compound & symmetry & case & functional & remark & top optical phonon [cm-1] \\
\hline
Co2HfGa & P4/mmm & ε_biax = +3% in the (001) plane, all other strains zero & MACE-MPA-0 (machine-learned potential) & without LO-TO splitting & 169 \\
AcZn2PN4 & I-42m & biaxial ε_∥ = +0.75%, (100) plane & DFT (PBEsol) & without LO-TO splitting & 836 \\
HfZrSnSe6 & P312 & - & r2SCAN+D3(BJ) & without LO-TO splitting & 241 \\
HfTaCoNi & Amm2 & - & r2SCAN meta-GGA & without LO-TO splitting & 250 \\
Ag2GeTe2S & Cmc2_1 & at 3 GPa & PET-OMat-S+D3(BJ) (machine-learned potential) & without LO-TO splitting & 341 \\
GeSi5C6 & C222 & - & DFT (PBEsol) & without LO-TO splitting & 864 \\
HfTi4ZrN6 & P4/mmm & - & DFT (PBEsol) & without LO-TO splitting & 615 \\
AuInAg2 & P4/mmm & - & PET-OMat-S (machine-learned potential) & without LO-TO splitting & 134 \\
FeAuF6 & R-3 & - & DFT (PBEsol) & without LO-TO splitting & 503 \\
low-pressure magnesium boron nitride & - & biaxial ε_∥ = -1.5%, (0001) plane & PET-MAD-S 1.6 (machine-learned potential) & without LO-TO splitting & 1803 \\
ordered Sr0.5Ca0.5Sc2O4 & F-43m & biaxial ε_∥ = +1.5%, (110) plane & PET-OMat-S (machine-learned potential) & without LO-TO splitting & 607 \\
YMn2Ga2C & P4/mmm & -1% [100] uniaxial strain & MACE-MPA-0 (machine-learned potential) & without LO-TO splitting & 501 \\
Ge6SSeTe4 & P3m1 & biaxial ε_∥ = -1%, (0001) plane & r2SCAN+rVV10 & without LO-TO splitting & 237 \\
Na3TaSSe3 & R3m & - & DFT (PBEsol) & without LO-TO splitting & 419 \\
KMgTlF4 & I4mm & - & SevenNet-l3i5 (machine-learned potential) & without LO-TO splitting & 419 \\
Ti3Co2Ir3 & P-62m & -3.6% uniaxial strain along [0001] & DFT (PBEsol) & without LO-TO splitting & 278 \\